Simulation summary

Within r²SCAN, Ba5SrLa2In8 (I4/mmm) (-1% biaxial strain in the (100) plane) is found to have a lattice constant c of 32.96 Å, a density of 5.768 g/cm³, a mean distance to the nearest neighbour of 3.507 Å, a shortest distance from Ba to its first shell of neighbours of 3.526 Å, a longest distance from Ba to its first shell of neighbours of 4.270 Å and a strain normal to the (100) plane of 0.397 %.

Within r²SCAN, Hf2O3 (C2/m) (+0.75% uniaxial strain along [010]) is found to have a volume of 12.9 Å³ per atom.

Within MEAM (force field), Fe5Co2Ni (R3m) (biaxial ε∥ = +2.4%, (0001) plane) is found to have a volume of 11.9 Å³ per atom.

C28H14O6 (P21/c) (under 4 GPa pressure) was studied in rVV10 (remark: doubtful: the cell isn't fully relaxed), where its theoretical smallest direct gap equals 0.334 eV.

CH3F2NOS (P-1) (under 2 GPa pressure) was studied in r2SCAN+D3(BJ), where its lowest optical phonon at the zone centre (negative if imaginary) equals 42.43 cm⁻¹.

Ba2ScNbO6 (Amm2) was studied in GGA-PBEsol, where its mean electron mass equals 1.06 electron masses.

Within GGA-PBEsol, Sn4GeSiC2 (Pm) (under 2 GPa pressure) is found to have a density of states within about 0.2 eV of the Fermi level of 0.232 states/eV per atom.

Within HSE, Pb3SrTa2S9 (P-3m1) is found to have a theoretical smallest direct gap of 1.427 eV.